First-principles data

Within r2SCAN+rVV10, Pt adatom on monolayer WS2, biaxial tensile strain ε = 3%, single-adatom limit is found to have a closest S separation at the diffusion saddle point (lowest-barrier hop) of 2.11 Å, a perpendicular height at the transition state for the most favourable hop, referenced to the clean surface's highest atom of 1.74 Å, a Bader charge at the transition state of the lowest-barrier hop of -0.03 e and a magnitude of the Hirshfeld atomic spin population N↑ − N↓ of the adatom at the easiest hop's saddle point of 0.00 μ_B. Within PBEsol ΔSCF on r2SCAN+rVV10 geometries, a Cl atom (in ClTi; bonded to Ti, and to W of the surface) of the adsorbed product of the step TiCl2* → TiCl* + Cl* (earlier: TiCl4 dissociates at its bond to Cl, then the fragment gives Cl to the face) on bare W(110) (coverage 0.88 per nm²) (remark: its lab check passed, but had no case like this; the product may have lower forms) is found to have a Cl 2p3/2 core-level binding energy relative to EF (calibrated against one experimental peak) of 199.01 eV. Within hybrid DFT (HSE06), the (C(O)–Va(O)) defect complex in monoclinic hafnia in P2_1/c, monoclinic (on O bonded to 4 Hf at 2.20 Å on average and O bonded to 4 Hf at 2.20 Å on average, magnetization 1 μB per cell at charge -1 and 0 μB per cell at charge -2, not the lowest-energy form at charge -1) is found to have a (-/2-) charge transition level above the VBM of 4.38 eV and a (-/2-) charge transition level below the CBM of 1.34 eV. Within r2SCAN+rVV10, an adsorbed zinc cluster of 4 atoms on single-layer MoS2 (lowest total energy among the structures sampled, no cluster-surface reaction) (remark: this method missed its lab check) is found to have an energy gain per atom on clustering of isolated adatoms (positive if clustering is favourable) of 0.32 eV, an energy required to detach a single atom from the cluster onto the bare surface as an isolated adatom of 0.43 eV, an excess energy per atom relative to the bulk metal of 1.17 eV, an average energy per atom needed to remove all atoms of the cluster from the surface to vacuum as free atoms of 0.51 eV and a fragmentation energy into adsorbed clusters of 2 and 2 atoms of 0.78 eV. Within rev-vdW-DF2//r2SCAN+rVV10, the reaction O-SiHCl2* + H2O2 → O-SiHCl(OOH)* + HCl (co-reactant's ligand exchange; following O-H* + SiHCl3 → O-SiHCl2* + HCl; the grafted Si is bonded to one O of the surface) on α-cristobalite SiO2(101) slab with 4.9 single Si–OH groups per square nanometer of surface (simulation box cross-sectional area: 1.63 nm2) (remark: r2SCAN+rVV10 missed its lab check on barriers; a higher saddle may lie on the way) is found to have an Ea (from the adsorbed state) of 0.55 eV, a transition state energy ETS referenced to the non-interacting reactants of -0.07 eV and an activation barrier for the reverse reaction, starting from the adsorbed products of 0.41 eV. Within BEEF-vdW on rescaled rev-vdW-DF2 geometries, a single Ga-for-Ti substitution 3.1 Å under the mixed Si–Ti termination of TiSi(210) (b < c < a setting, Ga moves off the lattice site on relaxation) (remark: the same calculation in rev-vdW-DF2 missed its lab check on pure metals) is found to have an E_form(Ga_Ti) with respect to GaH3(g) − 3/2 H2(g) and solid Ti of 1.77 eV and an energy of the impurity at this site relative to the same kind of site 5.1 Å deep (negative means more stable here) of -0.45 eV. Within r2SCAN+rVV10, Mg- and Ta-codoped o-ZrO2 (Pca2₁), Mg at 6.25% and Ta at 12.5% of the cation sublattice (no applied stress, one SQS realization with cell contents Zr26Ta4Mg2O64) is found to have a crystal density of 6.477 g/cm³ and an effective polar phonon frequency of 301 cm⁻¹. Within DFT (r2SCAN), an O atom (bonded to 2 In and 1 Ga; 2.79 Å from the defect) at an O vacancy (charge 0; the missing O was bonded to 4 In; nearest metals In at 1.7 Å, In at 1.9 Å, In at 2.3 Å, In at 2.4 Å and Ga at 3.5 Å) in amorphous InGaO_x (In/Ga = 2/1) (remark: not checked against measurements; a learned potential made the glass; it may ionize in a larger cell; with the core hole its sign may differ) is found to have an initial-state O 1s core-level shift (CLS) from the mean O binding energy in the defect-free film of -0.31 eV and an initial-state oxygen 1s core-electron binding energy minus that of the same atom without the defect of 0.05 eV.